Q: What does DFT-PBEsol give for monoclinic platinum telluride (Pt5Te4) (P21/c, #14) (with the lattice vectors of Pt5Se4)?
A: The electronic density of states near the Fermi level (within about 0.4 eV) is 0.305 states/eV per atom.